* BNbO4 (space group F-43m): SevenNet-l3i5 (machine-learned potential) (remark: without LO-TO splitting) ω_max(Γ) 1095 cm⁻¹
* LaTiPt2Zn (space group I-4m2, No. 119): MACE-MPA-0 (machine-learned potential) (remark: without LO-TO splitting) ω_max(Γ) 205 cm⁻¹
* SrAu6Ge (space group R-3m, No. 166): PBEsol (remark: without LO-TO splitting) ω_max(Γ) 229 cm⁻¹
* Sr2PdAg (space group Fm-3m): PET-MAD-S 1.6 (machine-learned potential) (remark: without LO-TO splitting) ω_max(Γ) 132 cm⁻¹
* Pb6Se5Te (space group C2/m, No. 12): PBEsol (remark: without LO-TO splitting) ω_max(Γ) 136 cm⁻¹
* ScTi2Fe3 (space group P4/mmm, No. 123): PBEsol (remark: without LO-TO splitting) ω_max(Γ) 358 cm⁻¹
* YScGa (space group Pnma, No. 62): PET-MAD-S 1.6 (machine-learned potential) (remark: without LO-TO splitting) ω_max(Γ) 230 cm⁻¹
* CoAu2CuSn4 (space group P3m1): PBEsol (remark: without LO-TO splitting) ω_max(Γ) 244 cm⁻¹
* SrMgAg2Ga2 (space group P-3m1, No. 164): PET-OMat-S (machine-learned potential) (remark: without LO-TO splitting) ω_max(Γ) 202 cm⁻¹
* CoNiCuAl3 (space group P4mm, No. 99): PBEsol (remark: without LO-TO splitting) ω_max(Γ) 381 cm⁻¹
* Ba2SrTaO6 (space group C2/m, No. 12): SevenNet-0 (machine-learned potential) (remark: without LO-TO splitting) ω_max(Γ) 696 cm⁻¹
* Co4Pt5Ni (space group P4/mmm, No. 123): PBEsol (remark: without LO-TO splitting) ω_max(Γ) 268 cm⁻¹
* Sr3Cu2Ga7 (space group C2/m, No. 12): PET-OMAD-S (machine-learned potential) (remark: without LO-TO splitting) ω_max(Γ) 226 cm⁻¹
* Sr2Ag6In (space group P-3m1, No. 164): PBEsol (remark: without LO-TO splitting) ω_max(Γ) 160 cm⁻¹
* HfAuCuZn (space group F-43m): PET-OMat-S (machine-learned potential) (remark: without LO-TO splitting) ω_max(Γ) 148 cm⁻¹
* Sc4NiCu2Ga (space group R-3m, No. 166): PBEsol (remark: without LO-TO splitting) ω_max(Γ) 248 cm⁻¹